crystal & space group & system & method & remark & ΔE$_{f}$ [eV] \\
\hline
InAl5As6 & P1 & neutral Al-on-As antisite (site 3 of 3), 36-atom cell, from the pure elements & r²SCAN+D3(BJ) & doubtful: it includes the strain energy of another functional's geometry & 3.93 \\